Simulation summary

Compound; Symmetry; System; Method; Remark; Result
zinc-blende GaAs; F-43m; gallium antisite on the arsenic site adjacent to a substitutional nitrogen impurity at the arsenic site, charge -1, spin 1/2, about C1 symmetry, nucleus: As with 4 Ga at 2.45 to 2.50 Å, 4.0 Å from the atom with the most spin; r²SCAN on HSE06 geometries; "the isotropic part lacks core polarization; in a test radical the isotropic part was over 25% off the all-electron value"; "A_iso(⁷⁵As) 63.2 MHz; ⁷⁵As anisotropic HFCC (A∥ − A_iso)/2 19.2 MHz"
CH3OH adsorbed on Mo(321) precovered with 1.8 acac per nm²; -; 1.67 nm² cell, acac: acetylacetonate; rev-vdW-DF2; the layer has a lower arrangement that the search missed; "shortest interfacial O–Mo bond, adsorbate O to surface Mo 2.32 Å; longest intra-adsorbate C-H bond length 1.10 Å; d(C–O) in the adsorbate 1.46 Å; d(O–H) in the adsorbate 1.00 Å"
alpha-Al2O3; R-3c; substitutional carbon impurity at the oxygen site adjacent to a substitutional carbon impurity at the oxygen site, charge 0, spin 1, about C1 symmetry, nucleus: C with 1 C at 1.43 Å and 3 Al at 1.94 to 2.06 Å, part of the defect and with the most spin; r²SCAN on HSE06 geometries; in a test radical the isotropic part was over 25% off the all-electron value; "¹³C Fermi contact term a 36.8 MHz; axial component b of the carbon-13 hyperfine tensor (A∥ = a + 2b) -17.9 MHz"
amorphous-phase Hf2Si2O5N2; -; one N2 molecule; rev-vdW-DF2 on r²SCAN+rVV10 geometries; "not checked against measurements; a learned potential made the glass"; incorporation energy at the lowest-energy site (relative to the isolated gas species, negative if bound, median of 5 supercells) 0.18 eV
cubic Y2O3; Ia-3; substitutional silicon impurity at the yttrium site adjacent to a substitutional zirconium impurity at the yttrium site, lowest formation energy configuration for each q; HSE06; not checked against measurements; "V_rel (q = 0) -9.0 Å³; minimum dE_f/dε over defect orientations for biaxial tensile strain in the (001) plane, charge state 0 18 meV/%; largest (most positive or least negative) strain derivative of the formation energy among defect orientations, (001) biaxial tension, q = 0 131 meV/%; lowest slope of formation energy vs. tensile strain among defect orientations, uniaxial stress along [110], charge 0 -46 meV/%; dE_f/dε for uniaxial stress ∥ [110] (ε > 0 in tension, q = 0, max. over orientations) 128 meV/%"
amorphous Ga-Zn oxide (Ga:Zn = 1:2); -; "Zn atom (bonded to 4 O; 2.96 Å from the defect) at an O vacancy with one H 3.9 Å away (charge -1; as H on metal; the missing O was bonded to 1 Ga and 3 Zn; the metals nearest to the vacant site are Zn at 1.5 Å, Zn at 1.6 Å, Zn at 1.8 Å, Zn at 2.0 Å and Zn at 3.3 Å)"; r2SCAN; "such values missed their lab check; a learned potential made the glass; metals trap two of the electrons, and in HSE06 such forms are almost never as stable as charge +1"; "⁶⁷Zn quadrupole coupling constant (C_Q) 20.6 MHz; asymmetry parameter η of the electric field gradient tensor 0.84"
Al(C2H5)(acac) adsorbed on Al/Cu-terminated θ-CuAl2(101); -; acac: acetylacetonate; rev-vdW-DF2; this method missed its lab check; ΔE_f [Al(s), CH4(g), H2O(g), H2(g) reference] 3.52 eV
the gas-phase dissociation Ti(OMe)4(OMe2) → Ti(OMe)3(OMe2) + OCH3; -; -; B2GP-PLYP-D3(BJ)//ωB97X-D3(BJ); not checked against measurements; energy required to break the bond at T = 0 K 4.09 eV